Calculations on the reaction Si-H* + InMe3 → Si-InMe2* + CH4 (ligand exchange on a hydrogen-ended surface) on Si(110) slab whose topmost Si atoms each carry one H (slab area 1.25 nm² per cell) with transition-state theory on HSE06-D3(BJ)//r²SCAN+rVV10 with a ωB97M-V cluster correction (remark: not checked against measurements) yield a log10(kf/s⁻¹) at 300 °C starting from the adsorbed pre-reaction complex of -1.0 and a log10(kf/s⁻¹) at 400 °C starting from the adsorbed pre-reaction complex of 1.0. With transition-state theory on r²SCAN+rVV10, we obtain for the reaction O-H* + O-Ga(OH)2* → (O)2Ga(OH)* + H2O (condensation; following O-H* + GaMe3 → O-GaMe2* + CH4 and then O-GaMe2* + H2O → O-GaMe(OH)* + CH4 and then O-GaMe(OH)* + H2O → O-Ga(OH)2* + CH4; the grafted Ga is bonded to one O and one OH of the surface) on hydroxylated α-phase Al₂O₃(0001) at 15.3 bridging OH per nm² (slab area 1.37 nm² per cell) (remark: not checked against measurements; the products lie above the transition state) a log₁₀ k at 100 °C (barrier crossing, k in s⁻¹) of 2.8, a log₁₀ k at 200 °C (barrier crossing, k in s⁻¹) of 4.9, a log₁₀ k at 300 °C (barrier crossing, k in s⁻¹) of 6.2 and a log₁₀ k at 400 °C (barrier crossing, k in s⁻¹) of 7.1. Calculations on the reaction O-H* + O-GeI3* → (O)2GeI2* + HI (later ligand exchange; following O-H* + GeI4 → O-GeI3* + HI; the grafted Ge is bonded to one O of the surface) on amorphous SiO₂ with an areal OH density of 4.1 groups/nm² (periodic surface cell, 1.45 nm²) with transition-state theory on ωB97M-V//r²SCAN+rVV10 (remark: r2SCAN+rVV10 missed its lab check on barriers; one patch of a glass that a learned potential made) yield a log10 k (k in s⁻¹) at 100 °C of -7.8, a log10 k (k in s⁻¹) at 200 °C of -3.7, a log10 k (k in s⁻¹) at 300 °C of -1.0 and a log10 k (k in s⁻¹) at 400 °C of 0.9. Calculations on the reaction OMe* → H2C=O* + H* (ligand's decomposition on a metal; following MeOH → OMe* + H) on clean (0001) surface of Co (periodic surface cell, 0.84 nm²) with transition-state theory on rev-vdW-DF2//r²SCAN+rVV10 yield a log10 k (k in s⁻¹) at 100 °C of 2.4, a log10 k (k in s⁻¹) at 200 °C of 4.6, a log10 k (k in s⁻¹) at 300 °C of 6.0 and a log10 k (k in s⁻¹) at 400 °C of 7.1. With transition-state theory on r²SCAN+rVV10, we obtain for the etch step (*Ge)SiH3 + *Ge-H → *Ge + *Ge + SiH4(g) (SiH4 leaving, with a neighbour's H; once the site has reacted with 2 H2) on (2×1) Si₀.₅Ge₀.₅(100) with one hydrogen atom chemisorbed on each atom of the surface dimers (Si center with bond distances of 1.48, 1.48 and 1.49 Å to H and 2.39 Å to Ge before reaction, 2.39 Å bond cleaved, 1.22 nm² simulation cell) (remark: this method missed its lab check on barriers; one random arrangement of the alloy) a log₁₀ k at 25 °C (barrier crossing, k in s⁻¹) of -11.5, a log₁₀ k at 250 °C (barrier crossing, k in s⁻¹) of -0.6 and a log₁₀ k at 600 °C (barrier crossing, k in s⁻¹) of 5.3. With transition-state theory on HSE06-D3(BJ)//r²SCAN+rVV10, we obtain for the reaction O-H* + O-Sn(NMe2)3* → (O)2Sn(NMe2)2* + HNMe2 (later ligand exchange; following O-H* + Sn(NMe2)4 → O-Sn(NMe2)3* + HNMe2; the grafted Sn is bonded to two O of the surface) on hydroxylated monoclinic HfO₂(-111) with 2.3 terminal and 2.3 bridging OH/nm² (periodic surface cell, 1.31 nm²) (remark: r2SCAN+rVV10 missed its lab check on barriers; the products lie above the transition state) a log10 k (k in s⁻¹) at 100 °C of -3.6, a log10 k (k in s⁻¹) at 200 °C of -0.2, a log10 k (k in s⁻¹) at 300 °C of 2.0 and a log10 k (k in s⁻¹) at 400 °C of 3.5. With transition-state theory on rev-vdW-DF2//r²SCAN+rVV10, we obtain for the etch step (*N)3SiF + HF(g) + H2O(g) → (*N)2SiF2 + *NH + H2O(g) (HF breaking the Si-N back bond, with H2O as the proton's relay) on a-Si₃N₄ with 4.3 NH₂/nm² and 4.3 NH/nm² (at the silicon atom that originally has one 1.61 Å Si-F bond and 1.74, 1.74 and 1.75 Å Si-N bonds, losing the 1.74 Å bond, 1.16 nm² per cell) (remark: r2SCAN+rVV10 missed its lab check on barriers; a higher saddle may lie on the way; a lower path may exist; its edge-sharing tetrahedra may be unusually reactive; one patch of a glass that a learned potential made; one site of one small amorphous model; the surface is metastable, as it has a lower form) a log₁₀[k(25 °C)/s⁻¹] for reaction from the adsorbed complex of -23.4, a log₁₀[k(250 °C)/s⁻¹] for reaction from the adsorbed complex of -7.5 and a log₁₀[k(600 °C)/s⁻¹] for reaction from the adsorbed complex of 1.1. With transition-state theory on rev-vdW-DF2//r²SCAN+rVV10, we obtain for the reaction CoCp(CO)2 → Co(C5H5)(CO)* + CO* (dissociative adsorption) on clean (111) surface of Pt (periodic surface cell, 1.07 nm²) (remark: r2SCAN+rVV10 missed its lab check on barriers; a structure isn't fully relaxed; its electronic state is in doubt) a lg(k/s⁻¹), adsorbed state → TS, at 100 °C of 8.1, a lg(k/s⁻¹), adsorbed state → TS, at 200 °C of 9.1, a lg(k/s⁻¹), adsorbed state → TS, at 300 °C of 9.8 and a lg(k/s⁻¹), adsorbed state → TS, at 400 °C of 10.3. Calculations on the reaction ZnEt* → Zn* + Et* (further dissociation; following ZnEt2 → ZnEt* + Et*; the grafted Zn is bonded to two O of the surface) on clean anatase TiO₂(101) surface (periodic surface cell, 1.16 nm²) with transition-state theory on RPBE//r²SCAN+rVV10 (remark: not checked against measurements; a lower path may exist) yield a log10 k (k in s⁻¹) at 100 °C of -11.9, a log10 k (k in s⁻¹) at 200 °C of -6.8, a log10 k (k in s⁻¹) at 300 °C of -3.5 and a log10 k (k in s⁻¹) at 400 °C of -1.2. Calculations on the reaction O-GaCl2* + H2O → O-GaCl(OH)* + HCl (co-reactant's ligand exchange; following O-H* + GaCl3 → O-GaCl2* + HCl; the grafted Ga is bonded to one O and one OH of the surface) on hydroxylated bixbyite In₂O₃(111), OH_br density = 3.4 nm⁻² (br = bridging) (periodic surface cell, 1.78 nm²) with transition-state theory on HSE06-D3(BJ)//r²SCAN+rVV10 (remark: r2SCAN+rVV10 missed its lab check on barriers; a lower path may exist; the barrier may be largely the molecule's release from another site; the products lie above the transition state) yield a lg(k/s⁻¹), adsorbed state → TS, at 400 °C of 4.3. Calculations on the reaction C3H7* → H* + C3H6(g) (β-hydride elimination; the group's β H atom goes to the Ge atom that bore the alkyl) at the two atoms of one dimer (Ge-C3H7 and Ge-H) on otherwise hydrogen-covered germanium (001)-(2×1) surface (periodic surface cell, 2.56 nm²) with transition-state theory on r²SCAN+rVV10 (remark: not checked against measurements) yield a log10 k (k in s⁻¹) at 300 °C of -13.2, a log10 k (k in s⁻¹) at 400 °C of -9.2 and a log10 k (k in s⁻¹) at 500 °C of -6.2. Calculations on the reaction SiH2Cl* + H* → SiH2* + HCl(g) (elimination from an adsorbed fragment; the group's Cl leaves with the other site's H, and its Si atom bonds to that site) at the two atoms of one dimer (Si-SiH2Cl and Si-H) on 3C-SiC(001)-2×1 with the rest of the surface covered by H (periodic surface cell, 1.52 nm²) with transition-state theory on ωB97M-V//r²SCAN+rVV10 (remark: not checked against measurements; a higher saddle may lie on the way; other bonds change too) yield a log10 k (k in s⁻¹) at 1100 °C of 2.7, a log10 k (k in s⁻¹) at 1350 °C of 4.4 and a log10 k (k in s⁻¹) at 1600 °C of 5.7.